DFT results

Task: estimate the SOGGA11-X result for tetragonal Ag2TeI4 in No. 87 (+0.8% biaxial strain in the (100) plane).
Answer: computed band gap 4.05 eV